When Rh at an interstitial site (Rhᵢ) in corundum (alumina) (charge +1, spin 1, about S6 symmetry, nucleus: O with 4 Al at 1.88 to 2.09 Å and 1 Rh at 2.15 Å, 2.15 Å from the atom with the most spin, mean of 6 alike) is calculated with HSE, the p contribution to the site's PAW-sphere spin magnetisation is 0.064 electrons.

We ran PBEsol on rescaled r2SCAN geometries on a free-standing 1.87 nm thick (110) film of TaN (Fm-3m) (12 atomic layers, 300 K, current along [001]) (remark: not checked against measurements) and found that its Sharvin conductance per unit width is 15.3 G₀/nm, its ballistic conductance per unit area is 0.639 ×10¹⁵ S/m², its ballistic conductance per unit area normalised by its bulk value is 0.426, its ratio of electrical conductivity to that of the bulk for a common constant relaxation time is 0.191 and its percentage of ballistic conductance carried by majority-spin electrons is 49 %.

When Zn₂SnO₄ (P₄₁₂₂) with H at 1.56% of the O positions and a dopant density of 7.7×10^20 cm^-3 (periodic array of neutral dopants, site beside 3 Zn and 1 Sn, at the undoped r2SCAN lattice, site symmetry 1) is calculated with r²SCAN (remark: not checked against measurements), the relative c-axis expansion expected on cell optimization is 0.287 %, the relative change in lattice parameter perpendicular to c at zero stress is 0.066 %, the doping-induced linear strain coefficient β (ε = βN) is 1.81 Å3 and the computed lattice-strain contribution to the doping-induced band gap change is -0.022 eV.

When a complex of an O-on-N substitution and a Ga monovacancy (ON–VGa) in wurtzite gallium nitride (P6₃mc) (spin state with total moment 2 μB for defect charge 0 and 1 μB for defect charge -1) is calculated with DD-r2SCAN (remark: the spin is unsure; such values missed their lab check), the relaxation energy in charge state 0, from the equilibrium geometry of charge state -1 is 0.57 eV, the Huang–Rhys factor for lattice relaxation after the charge-state change -1 → 0, evaluated in charge state 0 is 13, the effective phonon energy ħΩ in charge state 0, along the 0/-1 configuration coordinate is 36 meV, the relaxation energy in charge state -1, from the equilibrium geometry of charge state 0 is 0.64 eV, the Huang–Rhys factor for lattice relaxation after the charge-state change 0 → -1, evaluated in charge state -1 is 15 and the effective phonon energy ħΩ in charge state -1, along the 0/-1 configuration coordinate is 38 meV.

We ran r²SCAN on a Zn atom (bonded to 4 O at 1.93 to 2.19 Å) in amorphous In-Ga-Zn oxide (In:Ga:Zn = 1:3:6) (defect-free, quenched sample 5) (remark: such values missed their lab check; a learned potential made the glass) and found that its zinc-67 quadrupolar coupling C_Q is 24.8 MHz and its EFG asymmetry parameter η is 0.25.

We ran r²SCAN on an O atom (bonded to 2 In and 2 Zn; 2.95 Å from the defect) at an O vacancy with two H 3.6 and 3.9 Å away (charge +2; as one H on metal and a hydroxyl; the missing O was bonded to 1 In and 3 Zn; the metals nearest to the vacant site are Zn at 1.7 Å, Zn at 2.2 Å, Zn at 2.2 Å, In at 2.5 Å and Zn at 3.0 Å) in amorphous multicomponent oxide with In, Ga and Zn cations in a mole ratio of 2:1:3 (remark: not checked against measurements; a learned potential made the glass; without the cell's charged background, about 0.2 eV higher per unit of positive charge; with the core hole its sign may differ) and found that its O 1s binding energy shift in the initial-state approximation, relative to the O mean in the pristine film is 0.11 eV and its ΔEB(O 1s, initial state) with respect to the same site in the defect-free cell is 0.26 eV.

When C on N's site next to Si on N's site in β-Si3N4 (P63/m) (charge -1, spin 1/2, on the N site with 3 Si at a mean 1.73 Å and the N site with 3 Si at a mean 1.73 Å, about C1 symmetry, nucleus: Si with 4 N at 1.69 to 1.74 Å, 3.05 Å from the atom with the most spin) is calculated with HSE (remark: this charge is never the stable one; the isotropic part lacks core polarization), the A_iso(²⁹Si) is -50.6 MHz and the silicon-29 dipolar hyperfine coupling constant (A∥ − A_iso)/2 is -2.28 MHz.

When one impact of a neutral 25 eV Ar atom on α-quartz SiO₂(0001) with 9.7 geminal silanols per nm², after adding 2.8 HCl per nm² (θi = 0°, aimed at a spot 0.1 Å from the highest-lying Si atom, trajectory line 1.83 Å from H lying 1.2 Å above the top and 1.46 Å from H lying 0.7 Å above the top, T = 0 K, depth counted down from the host's highest atom, negative above it) is calculated with r2SCAN molecular dynamics (remark: one trajectory, not a mean), the distance from the projectile to the nearest atom at 1.2 fs is 3.69 Å, the distance from the projectile to the nearest atom at 7.1 fs is 3.25 Å, the distance from the projectile to the nearest atom at 13 fs is 2.88 Å, the distance from the projectile to the nearest atom at 19 fs is 2.60 Å, the distance from the projectile to the nearest atom at 25 fs is 2.24 Å and the distance from the projectile to the nearest atom at 31.1 fs is 1.94 Å.